r²SCAN gives Pd4CuAs2 [P4/mmm] a ρλ product along the least favorable axis of 10.2 ×10⁻¹⁶ Ω m². r²SCAN predicts that Zr2Cu7 [C2/m] has a ρλ product along the least favorable axis of 16.3 ×10⁻¹⁶ Ω m². r²SCAN gives Cr3CoB3 [Cmcm] a ρλ product along the least favorable axis of 42.7 ×10⁻¹⁶ Ω m². r²SCAN predicts that CaScNi2Ga [Imm2] has a ρλ product along the least favorable axis of 24.8 ×10⁻¹⁶ Ω m². r2SCAN+rVV10 gives Ag3SiTe4 [I-42m] a ρλ product along the least favorable axis of 32.2 ×10⁻¹⁶ Ω m². r2SCAN+rVV10 gives La2CoZnSb [P4/mmm] a ρλ product along the least favorable axis of 36.9 ×10⁻¹⁶ Ω m². r²SCAN gives Ba2ScPd4Sb3 [P-4m2] a ρλ product along the least favorable axis of 45.9 ×10⁻¹⁶ Ω m². r²SCAN gives Sc3CuAl3Sn2 [P-62m] a ρλ product along the least favorable axis of 21.8 ×10⁻¹⁶ Ω m². r²SCAN gives SrAgSn [Imm2] a ρλ product along the least favorable axis of 60.0 ×10⁻¹⁶ Ω m². r²SCAN gives Y3Pd5 [P-62m] a ρλ product along the least favorable axis of 24.9 ×10⁻¹⁶ Ω m². r²SCAN gives SrHgAl [Imm2] a ρλ product along the least favorable axis of 28.6 ×10⁻¹⁶ Ω m². r²SCAN predicts that Ba3Pd2Sn4 [C2/m] has a ρλ product along the least favorable axis of 165 ×10⁻¹⁶ Ω m². r²SCAN gives CaRh2Sb2 [P4/nmm] a ρλ product along the least favorable axis of 51.5 ×10⁻¹⁶ Ω m². r²SCAN gives RuIrPd2 [R3m] a ρλ product along the least favorable axis of 7.47 ×10⁻¹⁶ Ω m². r²SCAN gives Ba2ZnSn2 [C2/m] a ρλ product along the least favorable axis of 452 ×10⁻¹⁶ Ω m². r2SCAN+rVV10 predicts that La2Pt2Te [P4/mbm] has a ρλ product along the least favorable axis of 32.5 ×10⁻¹⁶ Ω m². r²SCAN predicts that CaAl3 [R-3m] has a ρλ product along the least favorable axis of 16.8 ×10⁻¹⁶ Ω m². r²SCAN gives Ta3V8Pt [R3m] a ρλ product along the least favorable axis of 17.7 ×10⁻¹⁶ Ω m². r²SCAN predicts that La3Ni2Sn7 [Cmmm] has a ρλ product along the least favorable axis of 60.4 ×10⁻¹⁶ Ω m². r²SCAN gives CoPdPt3 [C2/m] a ρλ product along the least favorable axis of 20.9 ×10⁻¹⁶ Ω m². r²SCAN predicts that ordered ScTe0.25Se0.75 [Pmmm] has a ρλ product along the least favorable axis of 20.3 ×10⁻¹⁶ Ω m². r²SCAN predicts that BaPdInGa [R3m] has a ρλ product along the least favorable axis of 20.3 ×10⁻¹⁶ Ω m². r²SCAN predicts that Ta3Rh7 [C2/m] has a ρλ product along the least favorable axis of 24.0 ×10⁻¹⁶ Ω m². r²SCAN predicts that Ti6CoZn [I4/mmm] has a ρλ product along the least favorable axis of 32.0 ×10⁻¹⁶ Ω m². r2SCAN+rVV10 gives La3Pd2Sb4 [C2/m] a ρλ product along the least favorable axis of 47.7 ×10⁻¹⁶ Ω m². r²SCAN predicts that PrGeSi [Imma] has a ρλ product along the least favorable axis of 19.4 ×10⁻¹⁶ Ω m². r²SCAN predicts that Ba3Pt3Zn [Cmcm] has a ρλ product along the least favorable axis of 46.1 ×10⁻¹⁶ Ω m². r²SCAN gives Sr2Pt3AuZn4 [P-4m2] a ρλ product along the least favorable axis of 32.8 ×10⁻¹⁶ Ω m². r²SCAN gives TiAu8Al2 [C2/m] a ρλ product along the least favorable axis of 28.8 ×10⁻¹⁶ Ω m². r²SCAN gives ScMgGa [P63/mmc] a ρλ product along the least favorable axis of 20.0 ×10⁻¹⁶ Ω m². r2SCAN+rVV10 predicts that InSnSe [I4/mmm] has a ρλ product along the least favorable axis of 32.3 ×10⁻¹⁶ Ω m². r²SCAN predicts that TiRhIn [P4/mmm] has a ρλ product along the least favorable axis of 47.3 ×10⁻¹⁶ Ω m².